Calculated properties

| Crystal | Symmetry | Functional | Result |
|---|---|---|---|
| CaMgTe₂O₆ | C2/c, #15 | r2SCAN | mean Bader atomic volume of calcium 12.4 Å³; mean Bader atomic volume of magnesium 5.4 Å³; mean Bader atomic volume of tellurium 20.5 Å³; mean Bader atomic volume of oxygen 17.8 Å³ |
| K3CrF6 | Fm-3m | r2SCAN+U | mean Bader atomic volume of potassium 20.1 Å³; mean Bader atomic volume of chromium 7.3 Å³; mean Bader atomic volume of fluorine 16.4 Å³ |
| RbLaGeC₄N₈ | I4̄, #82 | r2SCAN | mean Bader atomic volume of rubidium 29.2 Å³; mean Bader atomic volume of lanthanum 18.6 Å³; mean Bader atomic volume of germanium 9.0 Å³; mean Bader atomic volume of carbon 7.3 Å³; mean Bader atomic volume of nitrogen 19.3 Å³ |
| intermetallic Mg₂ZnGa₅ | Pbam, #55 | r2SCAN | mean Bader atomic volume of magnesium 6.1 Å³; mean Bader atomic volume of zinc 18.6 Å³; mean Bader atomic volume of gallium 21.5 Å³ |
| SbAsSe3 | Pnma | r2SCAN+rVV10 | mean Bader atomic volume of antimony 24.7 Å³; mean Bader atomic volume of arsenic 17.5 Å³; mean Bader atomic volume of selenium 29.0 Å³ |
| Sr₂CoReO₆ (strontium cobalt rhenium oxide) | R3̄, #148 | r2SCAN+U | mean Bader atomic volume of strontium 15.7 Å³; mean Bader atomic volume of cobalt 8.6 Å³; mean Bader atomic volume of rhenium 9.1 Å³; mean Bader atomic volume of oxygen 12.4 Å³ |
| Ba₂IrO₄ (barium iridium oxide) | P2₁/c, #14 | r2SCAN | mean Bader atomic volume of barium 24.7 Å³; mean Bader atomic volume of iridium 18.1 Å³; mean Bader atomic volume of oxygen 15.1 Å³ |
| intermetallic Mg₁₆TiAl₁₂ | I4̄3m, #217 | r2SCAN | mean Bader atomic volume of magnesium 8.1 Å³; mean Bader atomic volume of titanium 16.0 Å³; mean Bader atomic volume of aluminum 34.7 Å³ |